Simulation summary

carbon dioxide (CO2) (Pnma, no. 62)
functional: r2SCAN+D3(BJ)
mean electron effective mass: 0.75 electron masses

lanthanum yttrium oxide (LaYO3) (P-6m2, no. 187), (0001) in-plane biaxial strain of +0.8%
functional: HSE06 hybrid DFT
mean electron effective mass: 0.52 electron masses

GaAl2S3 (C2/m, no. 12)
functional: rev-vdW-DF2
mean electron effective mass: 0.64 electron masses

SrMg5Se6 (C2/m)
functional: r2SCAN meta-GGA
mean electron effective mass: 0.39 electron masses

HfZrPdS6 (P1, no. 1), (010) in-plane biaxial strain of +1%
functional: HLE16
remark: doubtful
mean electron effective mass: 0.63 electron masses

BaCF (C2/m, no. 12), +1.5% [100]/[010] shear strain
functional: r2SCAN meta-GGA
remark: doubtful
mean electron effective mass: 0.89 electron masses

calcium silicon nitride (CaSiN2) (P4/nmm, no. 129)
functional: AM05
remark: doubtful: the gap is so narrow that the bands may be inverted
mean electron effective mass: 0.45 electron masses

C12H10Cl2HgN2O4 (P-1, no. 2), (001) in-plane biaxial strain of -1.5%
functional: rVV10
mean electron effective mass: 4.37 electron masses

CaMg5Se6 (C2/m, no. 12), (100) in-plane biaxial strain of -0.8%
functional: HSE06 hybrid DFT
mean electron effective mass: 0.34 electron masses

orthorhombic germanium monosulfide, +1.8% [010]/[001] shear strain
functional: DFT-LDA
remark: doubtful
mean electron effective mass: 0.27 electron masses

SnTiBr6 (Fm-3m, no. 225)
functional: r2SCAN meta-GGA
remark: doubtful
mean electron effective mass: 2.62 electron masses

Na6PO5Br (F-43m, no. 216)
functional: r2SCAN meta-GGA
mean electron effective mass: 0.44 electron masses

FeNb2S6 (Cm, no. 8), +1.6% [010] uniaxial strain, lateral dimensions fixed
functional: rVV10
remark: doubtful
mean electron effective mass: 0.55 electron masses

Pb2Y2ZnW2O12 (R-3, no. 148), (0001) in-plane biaxial strain of +1%
functional: r2SCAN meta-GGA
mean electron effective mass: 1.82 electron masses

C6H9N3S2 (P21, no. 4), (001) in-plane biaxial strain of -1.2%
functional: r2SCAN-L
mean electron effective mass: 2.89 electron masses

hexabromodisilane (SiBr3) (R-3, no. 148), constrained to the SiI3 lattice
functional: r2SCAN+D3(BJ)
remark: doubtful: two programs disagree under rev-vdW-DF2
mean electron effective mass: 1.30 electron masses

NaC9H7O7 (P-1, no. 2), uniaxially strained by -1% along [001]
functional: r2SCAN+D3(BJ)
remark: doubtful
mean electron effective mass: 7.89 electron masses

osmium tetraphosphide (OsP4) (C2221, no. 20)
functional: TASK
mean electron effective mass: 0.33 electron masses

KCdCO3H (P-6m2, no. 187), constrained to the KCdCO3F lattice
functional: DFT (PBEsol)
mean electron effective mass: 0.33 electron masses

scheelite strontium tungstate (I41/a, no. 88), +4.5% [001]/[100] shear strain
functional: rMGGAC
mean electron effective mass: 3.35 electron masses

C7H9NO2S (P1, no. 1), (100) in-plane biaxial strain of +1.5%
functional: r2SCAN+D3(BJ)
remark: doubtful
mean electron effective mass: 2.43 electron masses

YScTl2Se4 (P-1, no. 2), P-1 ordered phase
functional: r2SCAN meta-GGA
remark: doubtful
mean electron effective mass: 1.01 electron masses

Mg4SSe3 (Amm2), +2.4% biaxial strain in the (001) plane
functional: mTASK
mean electron effective mass: 0.37 electron masses

Mg2TiO4 (Imma)
functional: r2SCAN meta-GGA
mean electron effective mass: 1.71 electron masses